First-principles data

[r²SCAN] CaSnO2S (space group P4mm), (100) surface, ending in half a plane of SnOS over CaO: computed gap at face = 0.67 eV
[r²SCAN] CeRu₄P₁₂(100) (space group Im3̄), outermost layer 4 P, subsurface 4 Ru, from the bulk band edges: ionization potential = 5.16 eV
[HSE06] K2Te (space group Fm-3m), N on Te's site: transition level above valence band (+2/0) = 0.99 eV, transition level below conduction band (+2/0) = 2.00 eV
[r²SCAN] calcium thiosilicate (space group Pnma), excess electron self-trapped as a small polaron: trapping energy = 0.03 eV, level below conduction band = 0.62 eV, distortion energy = 0.59 eV
[r2SCAN with HSE06 band edges] K3P6N11 (space group P4132), interstitial N: transition level above valence band (+2/+1) = 0.46 eV, transition level below conduction band (+2/+1) = 4.94 eV, transition level above valence band (+1/0) = 2.01 eV, transition level below conduction band (+1/0) = 3.38 eV
[r²SCAN] Co2P-type MnFeP(101), outermost layer MnP, subsurface Mn: tensile surface stress averaged over directions = 0.9 N/m
[r2SCAN with HSE06 band edges] ZnSnAsP (space group I2₁2₁2₁), vacancy on the Zn sublattice (V_Zn), optimal growth conditions for forming the defect (remark: further charges may be stable): formation energy with Fermi level at valence band top (charge +1) = 1.80 eV, formation energy with Fermi level at valence band top (charge 0) = 2.04 eV, formation energy with Fermi level at valence band top (charge -2) = 2.79 eV
[r2SCAN+rVV10] Ag2CdSnS4 (space group I-42m), (103) surface, ending in S over Sn and, on the other side, ending in Ag over S: mean surface energy = 0.57 J/m², mean tensile surface stress averaged over directions = 0.3 N/m